Formula & Case & Theory & Remark & Magnitude of the ²H NQCC C_Q, 8-site average [MHz] & min. absolute ²H QCC (C_Q, 8 sites) [MHz] & ²H C_Q magnitude (max. of 8 sites) [MHz] & Site-to-site variation in the absolute ²H quadrupole coupling constant C_Q (1σ, 8 sites) [MHz] \\
\hline
amorphous 2:1:1 indium-gallium-zinc oxide & H on metal at an O vacancy holding two H (charge +2) & r2SCAN meta-GGA & such values missed their lab check, which had only other elements; a learned potential made the glass; some sites include a lasting rearrangement of the glass & 0.049 & 0.027 & 0.084 & 0.024 \\